Computed values

Ba2O8Sn3 in P63mc by Boltzmann equation in the hybrid HSE06 -> relative weight of the Wigner coherence term in κ_lat at 300 K (BTE with the HSE06 hybrid functional) 8.88 %, lattice thermal conductivity anisotropy κ_max/κ_min at 300 K (HSE06) 1.35, smallest eigenvalue of the HSE06 κl tensor at 300 K 2.93 W/(m·K), average frequency-normalised phonon broadening at 300 K at the HSE06 level 1.8 %, direction-averaged lattice thermal conductivity κ_lat at 300 K from the HSE06 phonon BTE 3.62 W/(m·K)
beta-NOTa in P21/c by Boltzmann equation in the hybrid HSE06 -> relative weight of the Wigner coherence term in κ_lat at 300 K (BTE with the HSE06 hybrid functional) 1.18 %, lattice thermal conductivity anisotropy ratio κ_max/κ_min at 300 K (BTE, HSE06) 1.10, κL along the lowest-κ direction at 300 K (HSE06, BTE) 24.09 W/(m·K), average phonon linewidth as a percentage of frequency at 300 K from a BTE calculation at the HSE06 level 0.84 %, average lattice thermal conductivity at 300 K (HSE06) 25.51 W/(m·K)
YMoO3 in Pnma by Boltzmann equation in the hybrid HSE06 -> relative weight of the Wigner coherence term in κ_lat at 300 K (BTE with the HSE06 hybrid functional) 22.51 %, average frequency-normalised phonon broadening at 300 K at the HSE06 level 4.4 %
Ca2O8Sn3 in C2/m by Boltzmann equation in the hybrid HSE06 -> relative weight of the Wigner coherence term in κ_lat at 300 K (BTE with the HSE06 hybrid functional) 2.73 %, lattice thermal conductivity anisotropy ratio κ_max/κ_min at 300 K (BTE, HSE06) 1.82, κL along the lowest-κ direction at 300 K (HSE06, BTE) 6.93 W/(m·K), average phonon linewidth as a percentage of frequency at 300 K from a BTE calculation at the HSE06 level 1.33 %, average lattice thermal conductivity at 300 K (HSE06) 10.24 W/(m·K)
AsSc3Te3 in P21/m by Boltzmann equation in the hybrid HSE06 -> relative weight of the Wigner coherence term in κ_lat at 300 K (BTE with the HSE06 hybrid functional) 3.57 %, average phonon linewidth as a percentage of frequency at 300 K from a BTE calculation at the HSE06 level 1.32 %
BeMgO4Zn2 in I-42m by Boltzmann equation in the hybrid HSE06 -> relative weight of the Wigner coherence term in κ_lat at 300 K (BTE with the HSE06 hybrid functional) 1.00 %, lattice thermal conductivity anisotropy ratio κ_max/κ_min at 300 K (BTE, HSE06) 1.17, κL along the lowest-κ direction at 300 K (HSE06, BTE) 26.70 W/(m·K), average phonon linewidth as a percentage of frequency at 300 K from a BTE calculation at the HSE06 level 0.70 %, average lattice thermal conductivity at 300 K (HSE06) 29.75 W/(m·K)
Ga4GeO7 in Pmn21 by Boltzmann equation in the hybrid HSE06 -> relative weight of the Wigner coherence term in κ_lat at 300 K (BTE with the HSE06 hybrid functional) 9.71 %, lattice thermal conductivity anisotropy ratio κ_max/κ_min at 300 K (BTE, HSE06) 1.33, smallest eigenvalue of the HSE06 κl tensor at 300 K 2.97 W/(m·K), average phonon linewidth as a percentage of frequency at 300 K from a BTE calculation at the HSE06 level 1.91 %, direction-averaged lattice thermal conductivity κ_lat at 300 K from the HSE06 phonon BTE 3.62 W/(m·K)
perovskite LaO3Tm by Boltzmann equation in the hybrid HSE06 -> relative weight of the Wigner coherence term in κ_lat at 300 K (BTE with the HSE06 hybrid functional) 21.70 %, lattice thermal conductivity anisotropy ratio κ_max/κ_min at 300 K (BTE, HSE06) 1.05, κL along the lowest-κ direction at 300 K (HSE06, BTE) 2.22 W/(m·K), average phonon linewidth as a percentage of frequency at 300 K from a BTE calculation at the HSE06 level 5.28 %, average lattice thermal conductivity at 300 K (HSE06) 2.29 W/(m·K)
O4PdSe in C2/c by Boltzmann equation in the hybrid HSE06 -> relative weight of the Wigner coherence term in κ_lat at 300 K (BTE with the HSE06 hybrid functional) 4.38 %, lattice thermal conductivity anisotropy ratio κ_max/κ_min at 300 K (BTE, HSE06) 2.50, κL along the lowest-κ direction at 300 K (HSE06, BTE) 3.47 W/(m·K), average frequency-normalised phonon broadening at 300 K at the HSE06 level 2.3 %, average lattice thermal conductivity at 300 K (HSE06) 6.27 W/(m·K)
K4SnO4 in P-1 by Boltzmann equation in the hybrid HSE06 -> relative weight of the Wigner coherence term in κ_lat at 300 K (BTE with the HSE06 hybrid functional) 29.00 %, lattice thermal conductivity anisotropy ratio κ_max/κ_min at 300 K (BTE, HSE06) 1.18, smallest eigenvalue of the HSE06 κl tensor at 300 K 1.20 W/(m·K), average phonon linewidth as a percentage of frequency at 300 K from a BTE calculation at the HSE06 level 5.50 %, direction-averaged lattice thermal conductivity κ_lat at 300 K from the HSE06 phonon BTE 1.32 W/(m·K)
AgGaS3Zn in Cm by Boltzmann equation in the hybrid HSE06 -> relative weight of the Wigner coherence term in κ_lat at 300 K (BTE with the HSE06 hybrid functional) 2.29 %, lattice thermal conductivity anisotropy ratio κ_max/κ_min at 300 K (BTE, HSE06) 1.33, κL along the lowest-κ direction at 300 K (HSE06, BTE) 3.33 W/(m·K), average phonon linewidth as a percentage of frequency at 300 K from a BTE calculation at the HSE06 level 2.73 %, direction-averaged lattice thermal conductivity κ_lat at 300 K from the HSE06 phonon BTE 3.86 W/(m·K), orientation-averaged phonon thermal conductivity at 300 K for a crystallite size of 20 nm, calculated with the HSE06 hybrid functional 1.13 W/(m·K)
BeTe2Zn in P-4m2 by Boltzmann equation in the hybrid HSE06 -> relative weight of the Wigner coherence term in κ_lat at 300 K (BTE with the HSE06 hybrid functional) 0.20 %, lattice thermal conductivity anisotropy ratio κ_max/κ_min at 300 K (BTE, HSE06) 1.20, κL along the lowest-κ direction at 300 K (HSE06, BTE) 18.02 W/(m·K), average phonon linewidth as a percentage of frequency at 300 K from a BTE calculation at the HSE06 level 0.50 %, average lattice thermal conductivity at 300 K (HSE06) 20.4 W/(m·K)
Mg2N2Zn in I4/mmm by Boltzmann equation in the hybrid HSE06 -> relative weight of the Wigner coherence term in κ_lat at 300 K (BTE with the HSE06 hybrid functional) 1.72 %, lattice thermal conductivity anisotropy ratio κ_max/κ_min at 300 K (BTE, HSE06) 1.25, κL along the lowest-κ direction at 300 K (HSE06, BTE) 15.20 W/(m·K), average phonon linewidth as a percentage of frequency at 300 K from a BTE calculation at the HSE06 level 1.68 %, average lattice thermal conductivity at 300 K (HSE06) 16.48 W/(m·K)
CdGe2MgP4 in I-4 by Boltzmann equation in the hybrid HSE06 -> relative weight of the Wigner coherence term in κ_lat at 300 K (BTE with the HSE06 hybrid functional) 0.00 %, lattice thermal conductivity anisotropy ratio κ_max/κ_min at 300 K (BTE, HSE06) 1.06, κL along the lowest-κ direction at 300 K (HSE06, BTE) 14.13 W/(m·K), average phonon linewidth as a percentage of frequency at 300 K from a BTE calculation at the HSE06 level 0.70 %, average lattice thermal conductivity at 300 K (HSE06) 14.7 W/(m·K)
AlAs2In in R3m by Boltzmann equation in the hybrid HSE06 -> relative weight of the Wigner coherence term in κ_lat at 300 K (BTE with the HSE06 hybrid functional) 0.20 %, lattice thermal conductivity anisotropy ratio κ_max/κ_min at 300 K (BTE, HSE06) 1.32, κL along the lowest-κ direction at 300 K (HSE06, BTE) 21.70 W/(m·K), average phonon linewidth as a percentage of frequency at 300 K from a BTE calculation at the HSE06 level 0.48 %, direction-averaged lattice thermal conductivity κ_lat at 300 K from the HSE06 phonon BTE 26.37 W/(m·K), orientation-averaged phonon thermal conductivity at 300 K for a crystallite size of 20 nm, calculated with the HSE06 hybrid functional 4.82 W/(m·K)
BaTe3Zr in Pnma by Boltzmann equation in the hybrid HSE06 -> relative weight of the Wigner coherence term in κ_lat at 300 K (BTE with the HSE06 hybrid functional) 13.67 %, average phonon linewidth as a percentage of frequency at 300 K from a BTE calculation at the HSE06 level 2.86 %